Formula, Theory, Unrelaxed interfacial cleavage energy [J/m2], Interlayer distance [Å], Contact work function [eV], Change in E_vac after adding the 2D layer [eV]
titanium ditelluride contact to ML molybdenum diselenide, r²SCAN+rVV10, 0.278, 3.61, 5.03, -0.0662
zirconium carbide (100) contact to ML lead iodide, r²SCAN+rVV10, 0.312, 3.38, 3.94, -0.154
hafnium(0001) contact to ML tungsten diselenide, r²SCAN+rVV10, 1.32, 2.52, 4.58, -0.369
niobium diselenide contact to ML tungsten disulfide, r²SCAN+rVV10, 0.305, 3.37, 5.79, -0.223